Calculated properties

When HfNbMnCo(110) (F4̄3m) (4.3 Å thick) is calculated with optB88-vdW (remark: doubtful), the E_vac − EF is 3.7 eV.
We ran r2SCAN on scandium monogermanide(101) (I4₁/amd) (7.6 Å thick) and found that its E_vac − EF is 2.8 eV.